| Crystal | Symmetry | System | Functional | Remark | Result |
|---|---|---|---|---|---|
| Pt3Cu4 | R3m | at 6 GPa | MEAM (force field) | - | volume 13 Å³ per atom |
| Ni₂AuSn₄ | R3̄m, rhombohedral | at a pressure of 16 GPa | BLYP | - | density of states within about 0.2 eV of the Fermi level 0.313 states/eV per atom |
| h-BN | P63/mmc | -4.5% biaxial strain in the (0001) plane, other dimensions held | MS2 | doubtful | hole mass (harmonic mean over directions) 0.969 m_e |
| GdCoC₂ | Cc, monoclinic | - | DFT-HSE06 | - | density of states within about 0.2 eV of the Fermi level 0.123 states/eV per atom; spin polarisation near the Fermi level 68.14 %; largest spin moment on one atom 7.010 μB |